Computed values

crystal; case; theory; remark; result
Pt_2/ZnO(101̄0) (wurtzite, bare surface); lowest flat-lying form; r²SCAN+rVV10; -; "closest Pt···Pt contact within the cluster 2.47 Å; distance to the nearest surface O atom 2.04 Å; Bader net charge on the supported cluster (positive = electron-deficient) -0.03 e; total Hirshfeld spin moment of the cluster 1.7 μ_B; cluster/support interaction energy with the isolated cluster kept at its adsorbed geometry (positive for attraction) 3.99 eV"
Pt3 cluster on Ag(111); lowest flat-lying form; r²SCAN+rVV10; -; "closest Pt···Pt contact within the cluster 2.54 Å; distance to the nearest surface Ag atom 2.63 Å; Bader net charge on the supported cluster (positive = electron-deficient) -0.99 e; total Hirshfeld spin moment of the cluster 0.0 μ_B; cluster/support interaction energy with the isolated cluster kept at its adsorbed geometry (positive for attraction) 8.04 eV"
cluster of 4 Pt atoms on TiN(111) where the next N layer is replaced in full by O; lowest heaped or upright form; r²SCAN+rVV10; an idealized termination; "closest Pt···Pt contact within the cluster 2.53 Å; distance to the nearest surface O atom 2.09 Å; Bader net charge on the supported cluster (positive = electron-deficient) 0.71 e; total Hirshfeld spin moment of the cluster 2.9 μ_B; cluster/support interaction energy with the isolated cluster kept at its adsorbed geometry (positive for attraction) 3.67 eV"
a 6-atom Pt cluster on Mo(110); lowest heaped or upright form; r²SCAN+rVV10; -; "closest Pt···Pt contact within the cluster 2.58 Å; distance to the nearest surface Mo atom 2.46 Å; Bader net charge on the supported cluster (positive = electron-deficient) -3.50 e; total Hirshfeld spin moment of the cluster 0.0 μ_B; cluster/support interaction energy with the isolated cluster kept at its adsorbed geometry (positive for attraction) 22.70 eV"
a 3-atom Pt cluster on bare NiSi(010), in the setting Pnma, whose b is the shortest axis; lowest form found, including any reaction with the surface; r²SCAN+rVV10; "may include a change of the surface itself; it reacts with the surface, and a lower structure may well be missing; the thin slab distorts; the surface is metastable, as it has a lower form"; "closest Pt···Pt contact within the cluster 2.82 Å; distance to the nearest surface Si atom 2.29 Å; Bader net charge on the supported cluster (positive = electron-deficient) -3.30 e; total Hirshfeld spin moment of the cluster 0.0 μ_B; cluster/support interaction energy with the isolated cluster kept at its adsorbed geometry (positive for attraction) 17.61 eV"
a 4-atom Pt cluster on bare WC(0001), ending in W; lowest flat-lying form; r²SCAN+rVV10; -; "closest Pt···Pt contact within the cluster 2.78 Å; distance to the nearest surface W atom 2.53 Å; Bader net charge on the supported cluster (positive = electron-deficient) -2.88 e; total Hirshfeld spin moment of the cluster 0.0 μ_B; cluster/support interaction energy with the isolated cluster kept at its adsorbed geometry (positive for attraction) 21.31 eV"
platinum cluster (n = 4) on a bare alpha-phase Al₂O₃(0001) substrate; lowest flat-lying form; r²SCAN+rVV10; the flat form isn't level; "closest Pt···Pt contact within the cluster 2.46 Å; distance to the nearest surface O atom 2.13 Å; Bader net charge on the supported cluster (positive = electron-deficient) -0.59 e; total Hirshfeld spin moment of the cluster 0.0 μ_B; cluster/support interaction energy with the isolated cluster kept at its adsorbed geometry (positive for attraction) 5.97 eV"
cluster of 3 Pt atoms on a MoS₂ monolayer; lowest flat-lying form; r²SCAN+rVV10; -; "closest Pt···Pt contact within the cluster 2.79 Å; distance to the nearest surface S atom 2.23 Å; Bader net charge on the supported cluster (positive = electron-deficient) 0.11 e; total Hirshfeld spin moment of the cluster 0.0 μ_B; cluster/support interaction energy with the isolated cluster kept at its adsorbed geometry (positive for attraction) 4.58 eV"
Pt4 cluster on Co(0001); lowest heaped or upright form; RPBE; -; "closest Pt···Pt contact within the cluster 2.61 Å; distance to the nearest surface Co atom 2.44 Å; Bader net charge on the supported cluster (positive = electron-deficient) -1.17 e; total Hirshfeld spin moment of the cluster 1.7 μ_B; cluster/support interaction energy with the isolated cluster kept at its adsorbed geometry (positive for attraction) 8.35 eV"
Pt2 cluster on W(110); lowest flat-lying form; r²SCAN+rVV10; -; "closest Pt···Pt contact within the cluster 2.88 Å; distance to the nearest surface W atom 2.52 Å; Bader net charge on the supported cluster (positive = electron-deficient) -1.55 e; total Hirshfeld spin moment of the cluster 0.0 μ_B; cluster/support interaction energy with the isolated cluster kept at its adsorbed geometry (positive for attraction) 11.70 eV"
Pt2 cluster on Ta(110); lowest flat-lying form; r²SCAN+rVV10; -; "closest Pt···Pt contact within the cluster 2.95 Å; distance to the nearest surface Ta atom 2.53 Å; Bader net charge on the supported cluster (positive = electron-deficient) -1.99 e; total Hirshfeld spin moment of the cluster 0.0 μ_B; cluster/support interaction energy with the isolated cluster kept at its adsorbed geometry (positive for attraction) 13.09 eV"
Pt_n cluster (n = 2) adsorbed on a 1T-phase HfS₂ monolayer; lowest form found, including any reaction with the surface; r²SCAN+rVV10; it reacts with the surface, and a lower structure may well be missing; "closest Pt···Pt contact within the cluster 2.74 Å; distance to the nearest surface S atom 2.28 Å; Bader net charge on the supported cluster (positive = electron-deficient) -0.55 e; total Hirshfeld spin moment of the cluster 0.0 μ_B; cluster/support interaction energy with the isolated cluster kept at its adsorbed geometry (positive for attraction) 6.95 eV"
adsorbed platinum cluster of 3 atoms on clean distorted cubic TaN(100); lowest flat-lying form; GGA-PBEsol; a soft, vacancy-free slab, unlike the real crystal; "closest Pt···Pt contact within the cluster 2.58 Å; distance to the nearest surface N atom 2.62 Å; Bader net charge on the supported cluster (positive = electron-deficient) -1.67 e; total Hirshfeld spin moment of the cluster 0.0 μ_B; cluster/support interaction energy with the isolated cluster kept at its adsorbed geometry (positive for attraction) 10.39 eV"
3-atom Pt cluster on the bare, p(2×2)-reconstructed Ge(100) surface with buckled dimers; lowest form found, including any reaction with the surface; r²SCAN+rVV10; "an atom lies within the surface; it reacts with the surface, and a lower structure may well be missing"; "closest Pt···Pt contact within the cluster 2.75 Å; distance to the nearest surface Ge atom 2.33 Å; Bader net charge on the supported cluster (positive = electron-deficient) -2.23 e; total Hirshfeld spin moment of the cluster 0.1 μ_B; cluster/support interaction energy with the isolated cluster kept at its adsorbed geometry (positive for attraction) 13.35 eV"
a 4-atom Pt cluster on monolayer WS2; lowest heaped or upright form; r²SCAN+rVV10; -; "closest Pt···Pt contact within the cluster 2.55 Å; distance to the nearest surface S atom 2.18 Å; Bader net charge on the supported cluster (positive = electron-deficient) -0.04 e; total Hirshfeld spin moment of the cluster 1.7 μ_B; cluster/support interaction energy with the isolated cluster kept at its adsorbed geometry (positive for attraction) 4.78 eV"
Pt4 cluster on Cu(100); lowest flat-lying form; r²SCAN+rVV10; -; "closest Pt···Pt contact within the cluster 2.56 Å; distance to the nearest surface Cu atom 2.44 Å; Bader net charge on the supported cluster (positive = electron-deficient) -1.60 e; total Hirshfeld spin moment of the cluster 0.0 μ_B; cluster/support interaction energy with the isolated cluster kept at its adsorbed geometry (positive for attraction) 14.20 eV"
Pt4 cluster on Ru(0001); lowest heaped or upright form; r²SCAN+rVV10; -; "closest Pt···Pt contact within the cluster 2.56 Å; distance to the nearest surface Ru atom 2.54 Å; Bader net charge on the supported cluster (positive = electron-deficient) -0.99 e; total Hirshfeld spin moment of the cluster 0.0 μ_B; cluster/support interaction energy with the isolated cluster kept at its adsorbed geometry (positive for attraction) 11.81 eV"
homoepitaxial Pt cluster of 6 atoms on Pt(111); lowest heaped or upright form; r²SCAN+rVV10; the program warned about an electronic state; "closest Pt···Pt contact within the cluster 2.52 Å; distance to the nearest surface Pt atom 2.56 Å; Bader net charge on the supported cluster (positive = electron-deficient) -0.10 e; total Hirshfeld spin moment of the cluster 0.0 μ_B; cluster/support interaction energy with the isolated cluster kept at its adsorbed geometry (positive for attraction) 13.26 eV"
cluster of 5 Pt atoms on a WSe₂ monolayer; lowest flat-lying form; r²SCAN+rVV10; the flat form may be barely stable, or a saddle; "closest Pt···Pt contact within the cluster 2.53 Å; distance to the nearest surface Se atom 2.34 Å; Bader net charge on the supported cluster (positive = electron-deficient) -0.41 e; total Hirshfeld spin moment of the cluster 1.4 μ_B; cluster/support interaction energy with the isolated cluster kept at its adsorbed geometry (positive for attraction) 3.32 eV"
Pt_2 on graphene; lowest flat-lying form; r²SCAN+rVV10; -; "closest Pt···Pt contact within the cluster 2.60 Å; distance to the nearest surface C atom 2.06 Å; Bader net charge on the supported cluster (positive = electron-deficient) 0.06 e; total Hirshfeld spin moment of the cluster 0.0 μ_B; cluster/support interaction energy with the isolated cluster kept at its adsorbed geometry (positive for attraction) 1.67 eV"
platinum cluster (n = 6) on a bare GaN(101̄0) substrate; lowest heaped or upright form; r²SCAN+rVV10; -; "closest Pt···Pt contact within the cluster 2.49 Å; distance to the nearest surface N atom 2.08 Å; Bader net charge on the supported cluster (positive = electron-deficient) -0.43 e; total Hirshfeld spin moment of the cluster 0.0 μ_B; cluster/support interaction energy with the isolated cluster kept at its adsorbed geometry (positive for attraction) 11.82 eV"
a 2-atom Pt cluster on monolayer h-BN; lowest flat-lying form; r²SCAN+rVV10; -; "closest Pt···Pt contact within the cluster 2.50 Å; distance to the nearest surface N atom 2.20 Å; Bader net charge on the supported cluster (positive = electron-deficient) -0.13 e; total Hirshfeld spin moment of the cluster 1.8 μ_B; cluster/support interaction energy with the isolated cluster kept at its adsorbed geometry (positive for attraction) 1.24 eV"
a 5-atom Pt cluster on bare tetragonal W2N(001), of the β-Mo2N type; lowest flat-lying form; GGA-PBEsol; the surface is metastable, as it has a lower form; "closest Pt···Pt contact within the cluster 2.70 Å; distance to the nearest surface N atom 2.39 Å; Bader net charge on the supported cluster (positive = electron-deficient) -3.06 e; total Hirshfeld spin moment of the cluster 0.0 μ_B; cluster/support interaction energy with the isolated cluster kept at its adsorbed geometry (positive for attraction) 23.47 eV"